Simulation summary

Calculations on Mn [Im-3m] with DFT-r2SCAN yield a N(E) within ~0.2 eV of E_F of 1.965 states/eV per atom, a mean Fermi velocity ⟨v_F⟩ of 2.357 10⁵ m/s, a spin polarisation near the Fermi level of 78.01 % and a maximum site-projected spin moment of 1.219 Bohr magnetons. Measurements on Mn (α-Mn, I-43m) find an ordered moment of 1.9 μB (for Mn, first of four inequivalent moments).
With PBE+D3(BJ), we obtain for CuSbCl2I2 [P3m1] (at 3 GPa) a N(E) within ~0.2 eV of E_F of 0.554 states/eV per atom.
With DFT-r2SCAN, we obtain for Ga2PSb [R3m] (at 2 GPa) (remark: doubtful) a N(E) within ~0.2 eV of E_F of 0.016 states/eV per atom.
With vdW-DF, we obtain for NiVO3 [Cmcm] a N(E) within ~0.2 eV of E_F of 0.705 states/eV per atom, a spin polarisation near the Fermi level of 9.14 % and a maximum site-projected spin moment of 1.396 Bohr magnetons.